Task: estimate the r2SCAN+rVV10 on rescaled rev-vdW-DF2 geometries result for inward diffusion of F at the stepped Rh(211) surface (the most weakly bound atom of an adsorbed layer of 5.6 F atoms/nm² (4 per cell), with the others left on the surface, from its most stable site on the surface to that up to 2.15 Å deep) (remark: not checked against measurements; the slab may have a lower magnetic state; the saddle leads to a state with a displaced host atom).
Answer: energy barrier for the entire pathway, neglecting zero-point vibrational energy 4.35 eV

Task: estimate the r2SCAN+rVV10 result for the etch step (*O)3SiF + HF(g) + NH3(g) → (*O)2SiF2 + *OH + NH3(g) (HF breaking the Si-O back bond, with NH3 as the proton's relay) on amorphous SiO2 surface with 1.4 free OH/nm² (Si center, neighbors before reaction F (1.58 Å), O (1.62 Å), O (1.64 Å) and O (1.66 Å), scission of the 1.66 Å bond, 1.45 nm² cell) (remark: this method missed its lab check on barriers; a barrierless path may exist; a higher saddle may lie on the way; one patch of a glass that a learned potential made; one site of one small amorphous model; other bonds change too; the saddle covers only a later part of the step; the surface is metastable, as it has a lower form).
Answer: largest forward energy span between any two states of the reaction profile, including desorption 0.61 eV